First-principles data

Calculations on a C atom (in C4H13N2Si; bonded to 3 H and N; C-N 1.45 Å; one of 2 alike) of reacted SiH(NMe2)3 (split into C4H13N2Si (on Ga and N) and C2H6N (on Ga)) on clean GaN(10-10) surface (coverage 1.01 per nm²) with PBEsol ΔSCF on r²SCAN+rVV10 geometries (remark: its lab check passed, but had no case like this; other products may be lower) yield an E_B(C 1s) (adsorbate-free surface E_vac = 0, calibrated to one experimental line) of 290.64 eV. Calculations on a C atom (in C5H9O2; bonded to 3 H and C; one of 2 alike) of reacted acetylacetone (enol) (turned into C5H9O2 (with H from the slab, on Si)) on α-cristobalite-phase SiO₂(101) with 4.9 surface Si-H species per nm² (coverage 0.61 per nm²) with HSE06 ΔSCF on r²SCAN+rVV10 geometries (remark: its lab check passed, but had no case like this; other products may be lower) yield an E_B(C 1s) (adsorbate-free surface E_vac = 0, calibrated to one experimental line) of 290.03 eV. With PBEsol ΔSCF on r²SCAN+rVV10 geometries, we obtain for a C atom (bonded to 3 H and N; C-N 1.44 Å) of intact adsorbed Al(NMe2)3 on bare Ir(111) (coverage 0.98 per nm²) (remark: its lab check passed, but had no case like this) a binding energy of the C 1s photoemission line (zero at the Fermi level, calibrated using one measured line) of 284.65 eV. With PBEsol ΔSCF on r²SCAN+rVV10 geometries, we obtain for a C atom (in C2H6N; bonded to 3 H and N; one of 2 alike) of the adsorbed product of the step Ti(NMe2)4 → Ti(NMe2)3* + NMe2* on adsorbate-free Pt (111) facet (coverage 0.94 per nm²) (remark: its lab check passed, but had no case like this; the program warned about the relaxation's electronic state; the product may have lower forms) a binding energy of the C 1s photoemission line (zero at the Fermi level, calibrated using one measured line) of 284.97 eV. Calculations on a C atom (bonded to H and 2 C) of intact adsorbed hexafluoroacetylacetone (enol) on fluorinated wurtzite ZnO(10-10), with 11.9 F per nm² (coverage 0.75 per nm²) with r²SCAN ΔSCF on r²SCAN+rVV10 geometries (remark: its lab check passed, but had no case like this; the surface is metastable, as it has a lower form; at best metastable, as a reacted form is lower; a bond of the surface opens; less sure, as electrons probably drifted into a level that the hole pulls down) yield an E_B(C 1s) (adsorbate-free surface E_vac = 0, calibrated to one experimental line) of 291.95 eV. With RPBE ΔSCF on r²SCAN+rVV10 geometries, we obtain for a C atom (in C2H6Al; bonded to 3 H and Al) of the adsorbed product of the step AlMe3 → AlMe2* + Me* on adsorbate-free Cu (100) facet (coverage 0.99 per nm²) (remark: its lab check passed, but had no case like this; the product may have lower forms) a binding energy of the C 1s photoemission line (zero at the Fermi level, calibrated using one measured line) of 283.38 eV. Calculations on a C atom (bonded to 3 H and Si; one of 3 alike) of intact adsorbed SiMe3(NMe2) on clean (101) face of TiO₂ in the anatase structure (coverage 0.86 per nm²) with HSE06 ΔSCF on r²SCAN+rVV10 geometries (remark: its lab check passed, but had no case like this) yield an E_B(C 1s) (adsorbate-free surface E_vac = 0, calibrated to one experimental line) of 289.88 eV. Calculations on a C atom (in C9H24N3Ti; bonded to 3 H and N; C-N 1.44 Å) of reacted Ti(NEtMe)4 (split into C9H24N3Ti (on Si and Ti) and C3H8N (on Ti)) on pristine C54 TiSi₂(001) (coverage 0.64 per nm²) with RPBE ΔSCF on r²SCAN+rVV10 geometries (remark: its lab check passed, but had no case like this; the thin slab distorts; the surface is metastable, as it has a lower form; other products may be lower) yield a binding energy of the C 1s photoemission line (zero at the Fermi level, calibrated using one measured line) of 285.72 eV. With r²SCAN ΔSCF on r²SCAN+rVV10 geometries, we obtain for a C atom (in a molecule with no bond to the surface; bonded to 2 H, C and S) of intact adsorbed HexSH on hydroxylated α-Al₂O₃(0001) slab carrying 15.3 bridging OH groups per square nanometer of surface (coverage 0.73 per nm²) (remark: its lab check passed, but had no case like this) an E_B(C 1s) (adsorbate-free surface E_vac = 0, calibrated to one experimental line) of 290.04 eV. With HSE06 ΔSCF on r²SCAN+rVV10 geometries, we obtain for a C atom (bonded to 3 H and C) of intact adsorbed EtSH on hydroxylated monoclinic HfO₂(001) surface (7.6 bridging OH/nm²) (coverage 0.95 per nm²) (remark: its lab check passed, but had no case like this) an E_B(C 1s) (adsorbate-free surface E_vac = 0, calibrated to one experimental line) of 290.46 eV. Calculations on a C atom (in C2H5N; bonded to 3 H and N) of the adsorbed product of the step NMe2* → MeN=CH2* + H* (earlier: NMe2 is adsorbed alone) on adsorbate-free Co (0001) facet (coverage 1.19 per nm²) with PBEsol ΔSCF on r²SCAN+rVV10 geometries (remark: its lab check passed, but had no case like this; the product may have lower forms) yield a binding energy of the C 1s photoemission line (zero at the Fermi level, calibrated using one measured line) of 285.37 eV. With r²SCAN ΔSCF on r²SCAN+rVV10 geometries, we obtain for a C atom (in C4H10Ga; bonded to 2 H, C and Ga; one of 2 alike) of reacted GaEt3 (split into C4H10Ga (on As) and C2H5 (on Ga)) on clean GaAs(110) surface (coverage 0.74 per nm²) (remark: its lab check passed, but had no case like this; other products may be lower) an E_B(C 1s) (adsorbate-free surface E_vac = 0, calibrated to one experimental line) of 288.83 eV. Calculations on a C atom (in C2H5; bonded to 2 H and C, and to 3 Ta of the surface) of reacted ZnEt2 (split into C2H5Zn (on Ta) and C2H5 (on Ta)) on adsorbate-free Ta (110) facet (coverage 0.81 per nm²) with RPBE ΔSCF on r²SCAN+rVV10 geometries (remark: its lab check passed, but had no case like this; other products may be lower) yield a binding energy of the C 1s photoemission line (zero at the Fermi level, calibrated using one measured line) of 284.58 eV. Calculations on a C atom (bonded to H, C and 2 Co) of intact adsorbed dicobalt hexacarbonyl tert-butylacetylene on unpassivated germanium (100) in the p(2×2) tilted-dimer structure (coverage 0.78 per nm²) with HSE06 ΔSCF on r²SCAN+rVV10 geometries (remark: its lab check passed, but had no case like this; partly dissociated, with a bond stretched by over 18%; less sure, as electrons probably drifted into a level that the hole pulls down) yield an E_B(C 1s) (adsorbate-free surface E_vac = 0, calibrated to one experimental line) of 288.68 eV. With RPBE ΔSCF on r²SCAN+rVV10 geometries, we obtain for a C atom (in C12H10Co2O6; bonded to O, C and 2 Co) of reacted dicobalt hexacarbonyl tert-butylacetylene (rearranged) on Mo(110), with half a layer of O in threefold hollows (2×1) (coverage 0.55 per nm²) (remark: its lab check passed, but had no case like this; other products may be lower) a binding energy of the C 1s photoemission line (zero at the Fermi level, calibrated using one measured line) of 285.29 eV. Calculations on a C atom (bonded to O and Co) of intact adsorbed CoCp(CO)2 on clean AlN(10-10) surface (coverage 1.08 per nm²) with HSE06 ΔSCF on r²SCAN+rVV10 geometries (remark: its lab check passed, but had no case like this; less sure, as electrons probably drifted into a level that the hole pulls down) yield an E_B(C 1s) (adsorbate-free surface E_vac = 0, calibrated to one experimental line) of 292.34 eV. Calculations on a C atom (bonded to 2 H, N and C; C-N 1.46 Å, C-C 1.53 Å; one of 3 alike) of intact adsorbed Hf(NEtMe)4 on bare bixbyite In2O3(111) (coverage 0.56 per nm²) with r²SCAN ΔSCF on r²SCAN+rVV10 geometries (remark: its lab check passed, but had no case like this) yield an E_B(C 1s) (adsorbate-free surface E_vac = 0, calibrated to one experimental line) of 290.82 eV. Calculations on a C atom (in C2H5; bonded to 2 H and C, and to Pd of the surface; one of 2 alike) of reacted AlEt3 (split into C2H5Al (on Pd) and 2 × C2H5 (on Pd)) on adsorbate-free Pd (111) facet (coverage 0.95 per nm²) with r²SCAN ΔSCF on r²SCAN+rVV10 geometries (remark: its lab check passed, but had no case like this; other products may be lower) yield a binding energy of the C 1s photoemission line (zero at the Fermi level, calibrated using one measured line) of 283.18 eV. With HSE06 ΔSCF on r²SCAN+rVV10 geometries, we obtain for a C atom (in C2H3O2; bonded to 3 H and C) of reacted acetic acid (split into C2H3O2 (on La) and H (on O)) on hydroxylated hexagonal La2O3(0001), with 10.0 OH per nm² (coverage 0.83 per nm²) (remark: its lab check passed, but had no case like this; one of several forms of this termination; the surface is metastable, as it has a lower form; other products may be lower; a little less sure, as it converged slowly) an E_B(C 1s) (adsorbate-free surface E_vac = 0, calibrated to one experimental line) of 289.48 eV. Calculations on a C atom (bonded to 2 H and 2 C; one of 2 alike) of intact adsorbed BuPO3H2 on adsorbate-free Ru (0001) facet (coverage 0.63 per nm²) with RPBE ΔSCF on r²SCAN+rVV10 geometries (remark: its lab check passed, but had no case like this) yield a binding energy of the C 1s photoemission line (zero at the Fermi level, calibrated using one measured line) of 284.50 eV. Calculations on a C atom (in a molecule with no bond to the surface; bonded to H, 2 C and Pt; one of 4 alike) of intact adsorbed Pt(MeCp)Me3 on bare NiAl(110) (coverage 1.08 per nm²) with PBEsol ΔSCF on r²SCAN+rVV10 geometries (remark: its lab check passed, but had no case like this) yield a binding energy of the C 1s photoemission line (zero at the Fermi level, calibrated using one measured line) of 284.63 eV. With PBEsol ΔSCF on r²SCAN+rVV10 geometries, we obtain for a C atom (in C2H6In; bonded to 3 H and In; one of 2 alike) of reacted InMe3 (split into C2H7InO (with OH from the slab, with no bond to the surface) and CH3 (on Si)) on (111)-oriented silicon with its outermost atoms capped 1:1 by OH (coverage 0.87 per nm²) (remark: its lab check passed, but had no case like this; an idealized termination; other products may be lower) an E_B(C 1s) (adsorbate-free surface E_vac = 0, calibrated to one experimental line) of 289.06 eV. With RPBE ΔSCF on r²SCAN+rVV10 geometries, we obtain for a C atom (bonded to 3 H and N) of intact adsorbed HNEtMe on clean TiN(100) surface (coverage 0.86 per nm²) (remark: its lab check passed, but had no case like this; the hole is probably overscreened in this small cell) a binding energy of the C 1s photoemission line (zero at the Fermi level, calibrated using one measured line) of 287.00 eV. With r²SCAN ΔSCF on r²SCAN+rVV10 geometries, we obtain for a C atom (bonded to 3 C) of intact adsorbed Ru(EtCp)2 on TaN(100) (cubic, clean, distorted) (coverage 0.65 per nm²) (remark: its lab check passed, but had no case like this; the thin slab distorts; the surface is metastable, as it has a lower form; a lower magnetic state wasn't used; partly dissociated, with a bond stretched by over 18%; the slab is probably too thin, so it may be 0.4 eV off; a bond of the surface opens) a binding energy of the C 1s photoemission line (zero at the Fermi level, calibrated using one measured line) of 284.19 eV.